## GaB₄As₃PSb [P1, #1]
optPBE-vdW results
remark: doubtful: it includes the strain energy of another functional's geometry
formation energy referenced to the I4̄ phases of GaB₄P₄Sb and GaB₄As₄Sb: 2.009 meV per atom